DFT results

The (110) surface of W2NiRu [Cmcm] (no spin) was studied in r2SCAN, where its specific surface energy equals 2.79 J/m².